Computed values

r²SCAN+rVV10 on rescaled PBEsol geometries run on cubic AlRu (Pm-3m, cubic), step (edge ∥ [011]) on the (100) surface (Al termination), unreconstructed, one layer high, from the vicinal (3 -1 1) surface with terraces 6.3 Å wide, third lowest-energy edge termination in PBEsol at midway chemical potentials, whose least coordinated atom is Al with 7 neighbours, with 1 fewer Al atom per period than the crystal and its terraces would have (remark: this method missed its lab check; run without spin, though a magnetic state lies lower) finished: step energy per repeat unit at the midpoint of the pure-element chemical potential limits = 2451 meV, step formation energy β per unit length (chemical potentials halfway between the elemental limits) = 581.6 meV/Å, ledge energy per edge period in equilibrium with a pure ruthenium reservoir = 1751 meV, ledge energy per edge period in equilibrium with a pure aluminum reservoir = 3152 meV
PBEsol run on cubic W (Im-3m, cubic), step edge parallel to [001] between (110) terraces, unreconstructed, monatomic step, from vicinal (310), terrace width 4.5 Å (remark: the same calculation in r2SCAN+rVV10 missed its lab check) finished: formation energy per step-edge period = 902 meV, formation energy per unit length of step edge = 285.6 meV/Å
PBEsol run on cubic Mo (Im-3m, cubic), step edge parallel to [1-11] between (110) terraces, unreconstructed, monatomic step, from vicinal (4 3 -1), terrace width 8.9 Å (remark: the same calculation in r2SCAN+rVV10 missed its lab check) finished: formation energy per step-edge period = 450 meV, formation energy per unit length of step edge = 166.0 meV/Å
RPBE on rescaled PBEsol geometries run on Ir (Fm-3m), B step (close-packed, with a triangular microfacet) on the (111) surface, unreconstructed, one layer high, from the vicinal (553) surface with terraces 10.2 Å wide (remark: the same calculation in r2SCAN+rVV10 missed its lab check) finished: formation energy per step-edge period = 521 meV, formation energy per unit length of step edge = 189.5 meV/Å
LDA on rescaled PBEsol geometries run on cubic TiN (Fm-3m, cubic), close-packed A-type ledge, whose riser is a square microfacet, on the (111) face (nitrogen termination), unreconstructed monolayer-high step on vicinal (335) with 9.5 Å wide terraces, second most favorable edge termination in PBEsol at the midpoint of the chemical potential range, 3-fold Ti as its least coordinated atom, N-deficient by 1.3 atoms per step repeat compared with bulk plus terraces (remark: the same calculation in r2SCAN+rVV10 missed its lab check; the unreconstructed terrace may be unstable against steps) finished: step energy per repeat unit at the midpoint of the pure-element chemical potential limits = -847 meV, step formation energy β per unit length (chemical potentials halfway between the elemental limits) = -286.6 meV/Å, ledge energy per edge period in equilibrium with a pure titanium reservoir = -3752 meV, ledge energy per edge period in equilibrium with a pure nitrogen reservoir = 2057 meV
RPBE on rescaled PBEsol geometries run on hexagonal Ru (P6_3/mmc, hexagonal), loosely packed step along the [1-100] direction on the (0001) facet, unreconstructed monatomic steps, vicinal (1 1 -2 14) surface, terrace width 9.4 Å, averaged over the two alternating steps (remark: the same calculation in r2SCAN+rVV10 missed its lab check) finished: formation energy per step-edge period = 1007 meV, formation energy per unit length of step edge = 213.2 meV/Å
LDA on rescaled PBEsol geometries run on cubic AlNi (Pm-3m, cubic), step edge parallel to [001] between (110) terraces, stepped (430) surface, 14.2 Å terraces separated by unreconstructed monolayer-high steps, edge termination favored by PBEsol at the middle of the chemical potential range, least coordinated site Al with 8 neighbors, 0.5 Al atoms per period above the bulk-plus-terrace count (remark: the same calculation in r2SCAN+rVV10 missed its lab check) finished: step energy per repeat unit at the midpoint of the pure-element chemical potential limits = 265 meV, step formation energy β per unit length (chemical potentials halfway between the elemental limits) = 93.5 meV/Å, ledge energy per edge period in equilibrium with a pure nickel reservoir = 620 meV, ledge energy per edge period in equilibrium with a pure aluminum reservoir = -90 meV
PBEsol run on cubic Rh (Fm-3m, cubic), step edge parallel to [010] between (100) terraces, unreconstructed, monatomic step, from vicinal (401), terrace width 7.5 Å (remark: the same calculation in r2SCAN+rVV10 missed its lab check) finished: formation energy per step-edge period = 466 meV, formation energy per unit length of step edge = 123.6 meV/Å
PBEsol run on CoSi2, open step along [11-2] on the (111) surface, fluorite structure, unreconstructed, terrace ending in a whole Si-Co-Si layer, one layer high, from the vicinal (132) surface with terraces 7.5 Å wide, lowest-energy edge termination in PBEsol at midway chemical potentials, whose least coordinated atom is Si with 5 neighbours, with 1 more Si atom per period than the crystal and its terraces would have (remark: the same calculation in r2SCAN+rVV10 missed its lab check) finished: step energy per repeat unit at the midpoint of the pure-element chemical potential limits = 1353 meV, step formation energy β per unit length (chemical potentials halfway between the elemental limits) = 207.8 meV/Å, ledge energy per edge period in equilibrium with a pure cobalt reservoir = 1790 meV, ledge energy per edge period in equilibrium with a pure silicon reservoir = 915 meV
LDA on rescaled PBEsol geometries run on NiSi2, A-type step on the (111) surface, cubic fluorite, unreconstructed, terrace termination: full Si-Ni-Si layer, step height: one layer, vicinal plane: (112), terrace width: 8.8 Å, edge: second lowest in PBEsol energy at midpoint μ, least coordinated edge atom: Si (CN 5), Si excess over bulk and terraces: 1 per period (remark: the same calculation in r2SCAN+rVV10 missed its lab check) finished: step energy per repeat unit at the midpoint of the pure-element chemical potential limits = 963 meV, step formation energy β per unit length (chemical potentials halfway between the elemental limits) = 253.9 meV/Å, ledge energy per edge period in equilibrium with a pure nickel reservoir = 1308 meV, ledge energy per edge period in equilibrium with a pure silicon reservoir = 618 meV
r²SCAN+rVV10 on rescaled PBEsol geometries run on Cu (Fm-3m), A step (close-packed, with a square microfacet) on the (111) surface, unreconstructed, one layer high, from the vicinal (557) surface with terraces 12.4 Å wide (remark: this method missed its lab check) finished: formation energy per step-edge period = 330 meV, formation energy per unit length of step edge = 130.8 meV/Å
r²SCAN+rVV10 on rescaled PBEsol geometries run on ScAl3, A-type step on the (111) surface, L12 structure, unreconstructed, one layer high, from the vicinal (112) surface with terraces 6.7 Å wide, lowest-energy edge termination in PBEsol at midway chemical potentials, whose least coordinated atom is Sc with 7 neighbours, with 0.33 more Sc atoms per period than the crystal and its terraces would have (remark: this method missed its lab check) finished: step energy per repeat unit at the midpoint of the pure-element chemical potential limits = 484 meV, step formation energy β per unit length (chemical potentials halfway between the elemental limits) = 83.9 meV/Å, ledge energy per edge period in equilibrium with a pure aluminum reservoir = 810 meV, ledge energy per edge period in equilibrium with a pure scandium reservoir = 159 meV
r²SCAN+rVV10 on rescaled PBEsol geometries run on hexagonal Co (P6_3/mmc, hexagonal), A-B-A-B sequence of close-packed steps on the (0001)-oriented surface, unreconstructed monatomic steps, vicinal (01-16) surface, terrace width 6.4 Å, averaged over the two alternating steps (remark: this method missed its lab check) finished: formation energy per step-edge period = 468 meV, formation energy per unit length of step edge = 189.9 meV/Å
PBEsol run on MoSi2, step edge parallel to [1-11] between (110) terraces, C11b structure, unreconstructed, one layer high, from the vicinal (2 1 -1) surface with terraces 5.9 Å wide, lowest-energy edge termination in PBEsol at midway chemical potentials, whose least coordinated atom is Si with 5 neighbours, stoichiometric (remark: the same calculation in r2SCAN+rVV10 missed its lab check) finished: formation energy per step-edge period = 561 meV, formation energy per unit length of step edge = 124.3 meV/Å
RPBE on rescaled PBEsol geometries run on Ta (Im-3m), step along [1-10] on the (110) surface, unreconstructed, one layer high, from the vicinal (9 9 -2) surface with terraces 14.8 Å wide (remark: the same calculation in r2SCAN+rVV10 missed its lab check) finished: formation energy per step-edge period = 794 meV, formation energy per unit length of step edge = 168.1 meV/Å
LDA on rescaled PBEsol geometries run on WSi2, step along [001] on the (110) surface, C11b structure, unreconstructed, one layer high, from the vicinal (310) surface with terraces 4.5 Å wide (remark: the same calculation in r2SCAN+rVV10 missed its lab check) finished: formation energy per step-edge period = 1391 meV, formation energy per unit length of step edge = 178.5 meV/Å
LDA on rescaled PBEsol geometries run on hexagonal Ti (P6_3/mmc, hexagonal), A-B-A-B sequence of close-packed steps on the (0001)-oriented surface, unreconstructed monatomic steps, vicinal (01-14) surface, terrace width 5.0 Å, averaged over the two alternating steps (remark: the same calculation in r2SCAN+rVV10 missed its lab check) finished: formation energy per step-edge period = 286 meV, formation energy per unit length of step edge = 99.9 meV/Å
LDA on rescaled PBEsol geometries run on cubic Al (Fm-3m, cubic), loosely packed step along the [11-2] direction on the (111) facet, unreconstructed, monatomic step, from vicinal (132), terrace width 5.7 Å (remark: the same calculation in r2SCAN+rVV10 missed its lab check) finished: formation energy per step-edge period = 465 meV, formation energy per unit length of step edge = 95.2 meV/Å